Within HSE06, a statistically disordered mixed crystal of CuAlSe1.25Te0.75 [I-42d, no. 122] is found to have a calculated E_gap of 2.03 eV.